First-principles data

When a C dangling bond (backed by three Si) with added SH near the interface of SiO2 on the polar faces of 4H-SiC (0.9 Å into the 4H-SiC from interface 2, the C face, (000-1), of 4H-SiC against SiO2) is calculated with TASK (remark: one site in one model; shallow levels aren't counted; a lower structure may be missing), the stable charge state q at EF = EV (4H-SiC) is 1 e and the most stable charge state when EF lies at the CBM of 4H-SiC is 0.00 e.